crystal	symmetry	case	functional	remark	volume [Å3/atom]
ScInN2	C2/m	+1.6% biaxial strain in the (001) plane	PBE	-	12.6
PdNiSi2	P21/m	+1% biaxial strain in the (001) plane	PBE	-	13.8
Fe7Co	P2/m	-1% uniaxial strain along [010]	PBEsol	-	10.9
Co5Cu	P-3m1	-1.6% biaxial strain in the (0001) plane	MEAM (force field)	-	11.0
HfZr3O8	Pmm2	+1.2% uniaxial strain along [001]	PBEsol	-	11.1
Ga2AlBAs4	Cm	-	PBEsol	-	20.3
Sc2CoIrO6	C2/m	-	SevenNet-l3i5 (machine-learned potential)	doubtful: it relaxed to a cell whose proportions differ from the given one's by over 8%	11.5
In2GaNAs2	Imm2	+1.6% biaxial strain in the (010) plane	PET-OMat-S (machine-learned potential)	-	22.9